Computed values

With WC, we obtain for the (010) surface of La6NSe3S2 (space group C2/m) (12.3 Å film) a work function of 2.4 eV.
Calculations on Au3CuTiZr (space group Imm2, orthorhombic) with PET-OMat-S (machine-learned potential) yield a volume of 17 Å³ per atom.
Calculations on Ba3Ir4Sr (space group Pm, monoclinic) with GGA-PBEsol yield a formation energy of -0.2 eV per atom.
With HISS, we obtain for a neutral Ba vacancy in BaCoFeP2 (space group I-4m2, tetragonal) (periodic cell with 25 atoms) a density of states within about 0.4 eV of the Fermi level of 0.187 states/eV per atom.
With GGA-PBEsol, we obtain for a (100) slab of Pb7S3Se4 (space group C2/m, monoclinic) (thickness t = 8.6 Å) a surface energy of 0.5 J/m².
With PBEsol+DMFT, we obtain for Mn3Sn (space group Fm-3m) (remark: not the ground state) a theoretical band gap of 0.0 eV. In experiments on Mn3Sn (P63/mmc), the band gap is 0 eV (a metal, no gap).
Calculations on Y at the Nb position in A15 Nb3Sn (substitution level 1/24) with r²SCAN yield a density of states within about 0.4 eV of the Fermi level of 1.052 states/eV per atom.
With GGA-PBEsol, we obtain for Br6Cs2U (space group Fm-3m, cubic) a formation energy of -1.7 eV per atom.
With PBEsol+D3, we obtain for BCl2CsO3Zn2 (space group R32, rhombohedral) an electron effective mass of 0.48 electron masses.
Calculations on Au substituting for Ge in orthorhombic Cu2GeSe3 (space group Imm2) (1 in 5) with rev-vdW-DF2 yield a density of states within about 0.4 eV of the Fermi level of 0.327 states/eV per atom.
With MACE-MPA-0 (machine-learned potential), we obtain for As2Bi3Ca3PS2Se (space group P1, triclinic) a shear modulus (Hill average) of 28.77 GPa, a Young's modulus (Hill average) of 72.10 GPa, a highest zone-centre vibration of the computed cell of 227.0 cm⁻¹, an energy of mixing from Ca3Bi3As2PS3 and Ca3Bi3As2PSe3 in the Cm structure of -0.999 meV/atom, a Poisson's ratio (Hill average) of 0.253 and a longitudinal speed of sound in a polycrystal of 3.942 km/s.
With HSEsol, we obtain for Ca2N2Rh (space group I4/mmm, tetragonal) a theoretical band gap of 0.0 eV.
Calculations on F substituting for O (site 1 of 3) in CsNbP2O8 (space group C2/m) (1 in 24) with r²SCAN yield a theoretical widest gap near the Fermi level of 2.971 eV and a theoretical gap between filled and empty levels of 0.019 eV.
Calculations on C3N3NbTi5 (space group P3m1, trigonal) with r²SCAN yield a density of states within about 0.4 eV of the Fermi level of 0.333 states/eV per atom.
With r²SCAN, we obtain for Ag substituting for Fe in LiFeMoO4Cl (space group P21/m) (1 in 4) a net spin moment of the cell of 13 μB and a largest spin moment on one atom of 3.742 μB.
With r²SCAN, we obtain for a (110) slab of Mg5PtRh4 (space group P4/mmm, tetragonal) (thickness t = 8.7 Å) a theoretical band gap of 0.0 eV.